Compound & Symmetry & Case & Theory & Remark & Result \\
\hline
K2RuCl6 & C2/m & (11-1) surface, ending in KCl2 over Cl & r2SCAN+rVV10 & - & site-projected magnetic moment of the outermost Ru atoms 1.33 Bohr magnetons \\
CaV$_{4}$O$_{10}$ & Pmm2, #25 & (0 1 0) surface, outermost layer half a plane of O, subsurface VO & r²SCAN & - & site-projected magnetic moment of the outermost V atoms 0.17 Bohr magnetons \\
Fe$_{4}$Pt & I4/m, #87 & (1 0 0) surface, outermost layer Fe, subsurface Fe and Pt & r²SCAN & - & site-projected magnetic moment of the outermost Fe atoms 3.13 Bohr magnetons; site-projected magnetic moment of the outermost Pt atoms 0.45 Bohr magnetons \\
CsFe$_{2}$Se$_{3}$ & Cmcm, #63 & (1 1 0) surface, outermost layer Se, subsurface Cs & r2SCAN+rVV10 & - & site-projected magnetic moment of the outermost Fe atoms 3.20 Bohr magnetons \\
BaMnFeF$_{7}$ & P2$_{1}$/c, #14 & (0 1 0) surface, outermost layer F, subsurface F & r2SCAN+U & - & site-projected magnetic moment of the outermost Fe atoms 3.98 Bohr magnetons; site-projected magnetic moment of the outermost Mn atoms 4.10 Bohr magnetons \\
GeV4Se8 & I-4m2 & (001) surface, ending in 4 Se over 2 V & r²SCAN & - & site-projected magnetic moment of the outermost V atoms 1.66 Bohr magnetons \\
Mn$_{2}$Ga$_{2}$S$_{5}$ & P$\bar{3}$m1, #164 & (0001) surface, outermost layer S, subsurface Ga & r2SCAN+rVV10 & - & site-projected magnetic moment of the outermost Mn atoms 4.26 Bohr magnetons \\
GdNiP & P6$_{3}$/mmc, #194 & (10$\bar{1}$0) surface, outermost layer 0.5 Gd (out of 2 Gd), subsurface Ni (out of NiP), P (out of NiP), 1.5 Gd (out of 2 Gd) and NiP & r²SCAN & - & site-projected magnetic moment of the outermost Gd atoms 7.19 Bohr magnetons \\
K2Na2IrO4 & P21/c & (10-2) surface, ending in K over Na & r²SCAN & - & site-projected magnetic moment of the outermost Ir atoms 1.19 Bohr magnetons \\
GdRh$_{2}$ & Fd$\bar{3}$m, #227 & (3 1 1) surface, outermost layer half a plane of Rh, subsurface Gd & r²SCAN & - & site-projected magnetic moment of the outermost Gd atoms 7.13 Bohr magnetons \\
Fe$_{7}$Co & C2/m, #12 & (0 0 1) surface, outermost layer half a plane of Fe, subsurface Fe, Fe, Fe and Co & r²SCAN & - & site-projected magnetic moment of the outermost Fe atoms 3.05 Bohr magnetons; site-projected magnetic moment of the outermost Co atoms 1.94 Bohr magnetons \\
NiAs-type chromium monoselenide & - & (10$\bar{1}$0) surface, outermost layer Se, subsurface 2 Cr & r²SCAN & - & site-projected magnetic moment of the outermost Cr atoms 3.67 Bohr magnetons \\
Np$_{2}$Co$_{2}$In & P4/mbm, #127 & (1 1 0) surface, outermost layer half a plane of In, subsurface Np & r²SCAN & - & site-projected magnetic moment of the outermost Np atoms 3.78 Bohr magnetons; site-projected magnetic moment of the outermost Co atoms 1.29 Bohr magnetons \\
dichromium carbide & Pnnm, #58 & (0 1 0) surface, outermost layer Cr, subsurface C & r²SCAN & - & site-projected magnetic moment of the outermost Cr atoms 2.44 Bohr magnetons \\
TaCo3 & R-3m & (0001) surface, ending in Ta over 3 Co & r²SCAN & - & site-projected magnetic moment of the outermost Co atoms 1.43 Bohr magnetons \\
Gd3(BO3)S3 & P-1 & (011) surface, ending in S over O & r²SCAN & - & site-projected magnetic moment of the outermost Gd atoms 6.96 Bohr magnetons \\
CoIn2 & P-1 & (11-1) surface, ending in In over Co & r²SCAN & - & site-projected magnetic moment of the outermost Co atoms 1.65 Bohr magnetons \\
FeSb2O6 & P42/mnm & (110) surface, ending in 3 O over Fe2Sb4O6 & r²SCAN & - & site-projected magnetic moment of the outermost Fe atoms 3.71 Bohr magnetons \\
C15 TaCo$_{2}$ & Fd$\bar{3}$m, #227 & (1 1 0) surface, outermost layer half a plane of Co, subsurface TaCo & r²SCAN & - & site-projected magnetic moment of the outermost Co atoms 1.89 Bohr magnetons \\
ScMn2Ga5 & I4/mmm & (101) surface, ending in half a plane of Ga over Ga and Mn & r²SCAN & - & site-projected magnetic moment of the outermost Mn atoms 3.83 Bohr magnetons \\
UIrSi$_{3}$ & I4mm, #107 & (1 0 0) surface, outermost layer UIrSi$_{3}$, subsurface UIrSi$_{3}$ & r²SCAN & - & site-projected magnetic moment of the outermost U atoms 2.48 Bohr magnetons \\
rutile vanadium(IV) oxide & P4$_{2}$/mnm, #136 & (1 0 1) surface, outermost layer O, subsurface V & r²SCAN & - & site-projected magnetic moment of the outermost V atoms 0.39 Bohr magnetons \\
LaFe$_{2}$Ge$_{2}$ & I4/mmm, #139 & (0 0 1) surface, outermost layer half a plane of La, subsurface Ge & r²SCAN & - & site-projected magnetic moment of the outermost Fe atoms 2.87 Bohr magnetons \\
Ca$_{2}$IrO$_{4}$ & Cmmm, #65 & (0 1 0) surface, outermost layer half a plane of IrO$_{2}$, subsurface O & r²SCAN & - & site-projected magnetic moment of the outermost Ir atoms 0.35 Bohr magnetons \\
CrRh$_{2}$Te$_{4}$ & C2/m, #12 & (2 0 $\bar{1}$) surface, outermost layer Te, subsurface Rh & r²SCAN & - & site-projected magnetic moment of the outermost Cr atoms 3.44 Bohr magnetons \\
FeAlF6 & R-3 & (11-20) surface, ending in F over F, F and FeAl & r2SCAN+U & - & site-projected magnetic moment of the outermost Fe atoms 3.85 Bohr magnetons \\
NiMn$_{4}$O$_{8}$ & C2/m, #12 & (2 0 $\bar{1}$) surface, outermost layer half a plane of Ni, subsurface 2 O & r2SCAN+U & - & site-projected magnetic moment of the outermost Ni atoms 1.51 Bohr magnetons; site-projected magnetic moment of the outermost Mn atoms 2.60 Bohr magnetons \\
Cs3MnF7 & P4/mbm & (110) surface, ending in half a plane of Cs2F2 over Cs & r2SCAN+U & - & site-projected magnetic moment of the outermost Mn atoms 2.50 Bohr magnetons \\
CrNbF6 & I4/mmm & (110) surface, ending in half a plane of F over CrNbF4 & r2SCAN+U & - & site-projected magnetic moment of the outermost Nb atoms 0.43 Bohr magnetons; site-projected magnetic moment of the outermost Cr atoms 3.09 Bohr magnetons \\
ZnRhF$_{6}$ & R$\bar{3}$, #148 & (10$\bar{1}$1) surface, outermost layer half a plane of Zn, subsurface F & r²SCAN & - & site-projected magnetic moment of the outermost Rh atoms 0.53 Bohr magnetons \\
MnAl$_{2}$Si & P6$_{3}$/mmc, #194 & (10$\bar{1}$0) surface, outermost layer half a plane of Si, subsurface MnAl$_{2}$ & r²SCAN & - & site-projected magnetic moment of the outermost Mn atoms 1.95 Bohr magnetons \\
CaCuO$_{2}$ & P4/mmm, #123 & (0 0 1) surface, outermost layer half a plane of Ca, subsurface CuO$_{2}$ & r²SCAN & The ionisation energy lies outside the usual range, so it may be wrong & site-projected magnetic moment of the outermost Cu atoms 0.47 Bohr magnetons \\